First-principles data

With DFT (LDA), we obtain for a neutral missing Se atom (next to 2 Sn and 1 Ti) in TiSnSe2Te2 (Pm) (24-atom supercell, referenced to the pure elements) (remark: doubtful: it includes the strain energy of another functional's geometry) a formation enthalpy of 1.30 eV.
Calculations on a neutral missing N atom (site 5 of 7) in Hf7ZrCN7 (P1) (32-atom supercell, referenced to the pure elements) with PET-OMat-S (machine-learned potential) yield a formation enthalpy of 3.41 eV.
Calculations on a neutral In-on-Zn antisite in zinc indium sulfide (Fd-3m) (28-atom supercell, referenced to the pure elements) with DFT (LDA) yield a formation enthalpy of 1.04 eV.
Calculations on a neutral missing K atom (next to 2 Br and 4 Cl) in ordered KBr0.5Cl0.5 (P4/mmm) (32-atom supercell, referenced to the pure elements) with WC yield a formation enthalpy of 5.51 eV.
With PET-OMAD-S (machine-learned potential), we obtain for a neutral missing Ti atom in titanium nitride (I4/mmm) (+0.75% biaxial (001) strain, 54-atom supercell, Ti-rich conditions) a formation enthalpy of 3.49 eV.
Calculations on a neutral Al-on-Ga antisite (site 1 of 2) in ordered Ga0.5Al0.5P (R3m) (-2.4% equibiaxial strain in (0001) ∥ cubic {111}, supercell size: 32 atoms, pure elemental reservoirs) with vdW-DF-cx (remark: doubtful: it includes the strain energy of another functional's geometry) yield a formation enthalpy of -0.43 eV.
With DFT (LDA), we obtain for a neutral Ti vacancy in MnTiSe3 (P1) (30-atom cell, from the pure elements) (remark: doubtful: it includes the strain energy of another functional's geometry) a formation enthalpy of 2.84 eV.
Calculations on a neutral Te vacancy in WMoS2Te2 (P-6m2) (24-atom cell, from the pure elements) with DFT (LDA) (remark: doubtful: it includes the strain energy of another functional's geometry) yield a formation enthalpy of 2.00 eV.
Calculations on a neutral C interstitial in Nb2CN (Imm2) (32-atom cell, from the pure elements) with SevenNet-0 (machine-learned potential) yield a formation enthalpy of 1.73 eV.
With MACE-MPA-0 (machine-learned potential), we obtain for a neutral missing Hf atom in HfTi2N3 (P-3m1) (24-atom supercell, referenced to the pure elements) a formation enthalpy of 3.05 eV.
With SevenNet-l3i5+D3(BJ) (machine-learned potential), we obtain for a neutral missing Se atom in Cd3S2Se (P3m1) (24-atom supercell, referenced to the pure elements) a formation enthalpy of 2.73 eV.
With optB88-vdW, we obtain for a neutral Sn-on-Se antisite in TiSn2Se6 (R-3) (36-atom supercell, referenced to the pure elements) (remark: doubtful: it includes the strain energy of another functional's geometry) a formation enthalpy of -0.24 eV.
Calculations on a neutral Sb vacancy (next to 4 In) in In4Al2As3Sb3 (P1) (24-atom cell, from the pure elements) with PBEsol+D3(BJ) (remark: doubtful: it includes the strain energy of another functional's geometry) yield a formation enthalpy of 2.16 eV.
Calculations on a neutral N interstitial in Ni2Al5 (P63/mmc) (28-atom cell, Ni-rich) with DFT-r2SCAN (remark: doubtful) yield a formation enthalpy of -0.51 eV.
With PET-OMAD-S (machine-learned potential), we obtain for a neutral missing Se atom (site 2 of 3) in Ge8S2Se3Te3 (Pm) (32-atom supercell, referenced to the pure elements) (remark: doubtful: it includes the strain energy of another functional's geometry) a formation enthalpy of 2.34 eV.
With TPSS, we obtain for a neutral missing N atom (next to 3 Ti and 3 V) in ZrTiVN3 (P3m1) (24-atom supercell, referenced to the pure elements) (remark: doubtful: it includes the strain energy of another functional's geometry) a formation enthalpy of 1.82 eV.